Calculated properties

crystal  space group  theory  remark  result
β′-TiCu4  -  PET-MAD-S 1.6 (machine-learned potential)  without LO-TO splitting  highest-frequency Γ mode without LO–TO splitting 277 cm⁻¹
Na2CdTe2  P3m1  BLYP  -  hole effective mass (harmonic mean over directions) 0.284 m₀